According to HSE06, Ge4SSeTe2 (R3m, #160) ((0001) plane strained biaxially by -1%) has a calculated smallest valence-to-conduction band gap at the same k-point of 1.035 eV.

At the HSE06 level, Mo3Al2 (P4/mbm, #127) shows a density of states within about 0.2 eV of the Fermi energy of 0.588 states/eV per atom.

According to LDA, IrRh2Al3 (P4/mmm, #123) has a ΔEf of -1.08 eV atom⁻¹.

At the PET-OMat-S (machine-learned potential) level, NaGeO6I (P312, #149) ((0001) plane strained biaxially by -1%) shows a volume per atom of 13.0 Å3/atom.